Simulation summary

| compound | symmetry | system | functional | remark | E_surf [J m-2] | lab value |
|---|---|---|---|---|---|---|
| ScTaAl2 | Pmn21 | (100) surface, d_slab = 5.7 Å | PBEsol | - | 1.64 | - |
| TiPtNiAl3 | Amm2 | (010) surface, d_slab = 5.8 Å | PET-OMat-S (machine-learned potential) | - | 1.57 | - |
| Na2ClF | P4/mmm | (110) surface, 10.6 Å film | SevenNet-0 (machine-learned potential) | - | 0.07 | - |
| monoclinic InGaO3 | C2/m | (100) surface, d_slab = 6.4 Å | PET-OMat-S (machine-learned potential) | - | 0.37 | - |
| In3PAs2 | Imm2 | (100) surface, d_slab = 4.3 Å | PBEsol | - | 0.50 | - |
| Sr2TiSnO6 | P4/mbm | (100) surface, d_slab = 5.7 Å | rigid-ion Morse (force field) | - | 1.42 | - |
| CuPt-ordered InGaSb2 | - | (11-20) surface, d_slab = 4.4 Å | LDA | - | 0.48 | - |
| Hf2TiC3 | Immm | (001) surface, d_slab = 9.6 Å | PBEsol | - | 3.80 | - |
| Ti2CN | R-3m | (11-20) surface, d_slab = 4.5 Å | PBE | - | 3.30 | - |
| Mg2Zn3O5 | C2/m | (100) surface, d_slab = 6.8 Å | MACE-MPA-0+D3(BJ) (machine-learned potential) | - | 1.35 | - |
| ZrTa2Si6 | C222 | (001) surface, d_slab = 20.1 Å | PBE | - | 2.32 | - |
| HfWO4 | Cmmm | (100) surface, d_slab = 10.2 Å | r2SCAN | doubtful: it includes the strain energy of another functional's geometry | 1.17 | - |
| B19 TiPd | Pmma | (001) surface, d_slab = 9.8 Å | r2SCAN | doubtful: it includes the strain energy of another functional's geometry | 1.81 | - |
| corundum divanadium trioxide | R-3c | (0001) surface, d_slab = 9.5 Å | PBEsol | - | 1.86 | - |
| α-gallium sesquioxide | R-3c | (0001) surface, d_slab = 6.8 Å | rSCAN | doubtful: it includes the strain energy of another functional's geometry | 1.27 | - |
| nickel monosilicide | Pmmn | (010) surface, d_slab = 11.4 Å | PET-OMat-S (machine-learned potential) | - | 1.66 | - |
| YScN2 | P4/mmm | (110) surface, 14.2 Å film | revPBE | doubtful: it includes the strain energy of another functional's geometry | 0.76 | - |
| elemental potassium | Im-3m | (111) surface, d_slab = 7.5 Å | PBEsol | - | 0.14 | K (bcc, Im-3m): mean surface energy 0.149 J/m² |
| Re3N | P-6m2 | (11-20) surface, 8.4 Å film | r2SCAN | - | 3.89 | - |
| Nb3CN2 | Immm | (010) surface, d_slab = 8.9 Å | PBE | - | 1.27 | - |
| orthorhombic lithium magnesium nitride | - | (001) surface, d_slab = 10.0 Å | PBE | doubtful: it includes the strain energy of another functional's geometry | 1.74 | - |
| GaAlAs2 | P3m1 | (11-20) surface, d_slab = 4.0 Å | r2SCAN | - | 0.60 | - |
| zinc-blende indium monoantimonide | F-43m | (110) surface, d_slab = 13.8 Å | rSCAN | doubtful: it includes the strain energy of another functional's geometry | 0.43 | - |
| anatase-type zirconium(IV) oxide | - | (001) surface, d_slab = 13.5 Å | PBE | - | 1.09 | ZrO2 (monoclinic, P21/c): mean surface energy 1.9 J/m² (surface enthalpy, derived from experimental data) |